DFT results

formula, system, functional, remark, result
"amorphous Si₃N₄ film surface with NH₂ and NH site densities of 4.3 and 4.3 nm⁻², respectively", "MoO2Cl2 adsorbed on a full inhibitor layer of benzotriazole (bound by benzotriazole + NH2* → C6H4N3* + NH3; 3.4 per nm²), less one molecule per cell,, 1.16 nm² cell", transition-state theory on rev-vdW-DF2//r2SCAN+rVV10, not checked against measurements; one patch of a glass that a learned potential made; the slab has a lower form; with estimated vibrations, "Arrhenius activation energy Ea,des for desorption of the intact molecule, T = 400 °C 0.86 eV; 250 °C rate constant for desorption as the intact molecule, as log10(k/s⁻¹) 8.9; 400 °C rate constant for desorption as the intact molecule, as log10(k/s⁻¹) 10.8; 550 °C rate constant for desorption as the intact molecule, as log10(k/s⁻¹) 12.0"
amorphous HfO₂ with 6.7 OH per 100 Å² of surface, "MoCl5 adsorbed on a full inhibitor layer of (dimethylamino)trimethylsilane (bound by SiMe3(NMe2) + H* → SiC3H9* + C2H7N; 2.5 per nm²), less one molecule per cell,, 1.19 nm² cell", transition-state theory on optB88-vdW//r2SCAN+rVV10, not checked against measurements; one patch of a glass that a learned potential made; with estimated vibrations, "Arrhenius activation energy Ea,des for desorption of the intact molecule, T = 400 °C 2.03 eV; 250 °C rate constant for desorption as the intact molecule, as log10(k/s⁻¹) -0.5; 400 °C rate constant for desorption as the intact molecule, as log10(k/s⁻¹) 3.8; 550 °C rate constant for desorption as the intact molecule, as log10(k/s⁻¹) 6.6"
"dried a-SiO₂ with strained, exposed Si sites and 1.4 free OH/nm²", "MoCl5 adsorbed, 1.45 nm² cell", transition-state theory on optB88-vdW//r2SCAN+rVV10, not checked against measurements; one patch of a glass that a learned potential made; the slab has a lower form, "Arrhenius activation energy Ea,des for desorption of the intact molecule, T = 250 °C 0.91 eV; 150 °C rate constant for desorption as the intact molecule, as log10(k/s⁻¹) 7.4; 250 °C rate constant for desorption as the intact molecule, as log10(k/s⁻¹) 9.5; 350 °C rate constant for desorption as the intact molecule, as log10(k/s⁻¹) 10.9; 450 °C rate constant for desorption as the intact molecule, as log10(k/s⁻¹) 11.8"
amorphous Al₂O₃ with 7.2 OH per 100 Å² of surface, "tricarbonyl(cycloheptatriene)molybdenum adsorbed on a full inhibitor layer of acetic acid (bound by AcOH + OH* → C2H3O2* + H2O; 5.4 per nm²), 1.11 nm² cell", transition-state theory on r2SCAN+rVV10, not checked against measurements; one patch of a glass that a learned potential made; the reference layer relaxed to a lower form; the slab has a lower form; with estimated vibrations, "Arrhenius activation energy Ea,des for desorption of the intact molecule, T = 250 °C 0.62 eV; log10 of the attempt frequency for molecular desorption in s⁻¹ at 250 °C 17.9; 150 °C rate constant for desorption as the intact molecule, as log10(k/s⁻¹) 10.5; 250 °C rate constant for desorption as the intact molecule, as log10(k/s⁻¹) 11.9; 350 °C rate constant for desorption as the intact molecule, as log10(k/s⁻¹) 12.9"
Ru(0001) (clean surface), "diethyl sulfide adsorbed, 1.01 nm² cell", transition-state theory on optB88-vdW//r2SCAN+rVV10, not checked against measurements, "Arrhenius activation energy Ea,des for desorption of the intact molecule, T = 250 °C 1.98 eV; 150 °C rate constant for desorption as the intact molecule, as log10(k/s⁻¹) -6.3; 250 °C rate constant for desorption as the intact molecule, as log10(k/s⁻¹) -1.8; 350 °C rate constant for desorption as the intact molecule, as log10(k/s⁻¹) 1.2; 450 °C rate constant for desorption as the intact molecule, as log10(k/s⁻¹) 3.4"
Mo(110) (clean surface), "MoCl5 adsorbed on a full inhibitor layer of C6H6 (bound by C6H6 → C6H5* + ½ H2; 2.6 per nm²), 1.54 nm² cell", transition-state theory on rev-vdW-DF2//r2SCAN+rVV10, "not checked against measurements; the adsorbed precursor is ionized, so this holds only at about one per cell; with estimated vibrations", "Arrhenius activation energy Ea,des for desorption of the intact molecule, T = 400 °C 1.30 eV; 250 °C rate constant for desorption as the intact molecule, as log10(k/s⁻¹) 4.2; 400 °C rate constant for desorption as the intact molecule, as log10(k/s⁻¹) 7.1; 550 °C rate constant for desorption as the intact molecule, as log10(k/s⁻¹) 8.8"
bare W(110), "tricarbonyl(cycloheptatriene)molybdenum adsorbed on a full inhibitor layer of (dimethylamino)trimethylsilane (bound by SiMe3(NMe2) → SiC5H14N* + ½ H2; 2.0 per nm²), less one molecule per cell,, 1.48 nm² cell", transition-state theory on optB88-vdW//r2SCAN+rVV10, not checked against measurements; the adsorbed molecule has taken so much charge that it has all but reacted; with estimated vibrations, "Arrhenius activation energy Ea,des for desorption of the intact molecule, T = 250 °C 5.34 eV; 150 °C rate constant for desorption as the intact molecule, as log10(k/s⁻¹) -41.9; 250 °C rate constant for desorption as the intact molecule, as log10(k/s⁻¹) -29.8; 350 °C rate constant for desorption as the intact molecule, as log10(k/s⁻¹) -21.5"
clean TiN(100), "H2O adsorbed on a full inhibitor layer of ethanol (bound by EtOH → C2H5O* + ½ H2; 6.7 per nm²), 1.78 nm² cell", transition-state theory on rev-vdW-DF2//r2SCAN+rVV10, r2SCAN+rVV10 missed its lab check on layers' densities and losses; the reference surface relaxed to a lower form, "Arrhenius activation energy Ea,des for desorption of the intact molecule, T = 250 °C 0.82 eV; 150 °C rate constant for desorption as the intact molecule, as log10(k/s⁻¹) 7.3; 250 °C rate constant for desorption as the intact molecule, as log10(k/s⁻¹) 9.2; 350 °C rate constant for desorption as the intact molecule, as log10(k/s⁻¹) 10.5; 450 °C rate constant for desorption as the intact molecule, as log10(k/s⁻¹) 11.4"